According to LAK on r²SCAN geometries, an O atom (bonded to 1 In, 1 Ga and 2 Zn at 1.94 to 2.20 Å) in low-density a-InGaZnO4 model with ρ = 5.24 g·cm⁻³ (sample 7, generated by quenching, no defect introduced) (remark: such values missed their lab check; a learned potential made the glass) has an oxygen-17 quadrupolar coupling C_Q of 2.60 MHz.